Sr2PtCo3 (R-3m)
functional: HSE06
remark: without LO-TO splitting
highest zone-center phonon: 173 cm⁻¹

Sc2N (P63mc), +1.2% biaxial strain in the (11-20) plane
functional: LDA
density of states within about 0.2 eV of the Fermi level: 0.898 states/eV per atom
energy relative to the unstrained cell: 3.331 meV/atom
mean in-plane stress, positive in tension: 2.761 GPa

SrAuH3 (R3m)
functional: r2SCAN+rVV10
volume: 14.0 Å³ per atom

Ta3VC2Si2 (Pm)
functional: SOGGA
formation energy: -0.54 eV per atom

Hf2SnS2Se4 (P3m1), -3% biaxial strain in the (0001) plane
functional: r2SCAN+D3(BJ)
energy relative to the unstrained cell: 22.74 meV/atom
mean in-plane stress, positive in tension: -5.207 GPa

MgY2F8 (C2/m), -1.5% uniaxial strain along [010]
functional: r²SCAN
static dielectric constant: 8.1

TiAg3 (P63/mmc), -2% biaxial strain in the (0001) plane
functional: HSE06
computed band gap: 0.00 eV

TlIn3H4O4 (P1)
functional: r2SCAN+D3(BJ)
lowest optical phonon at the zone centre (negative if imaginary): 38.39 cm⁻¹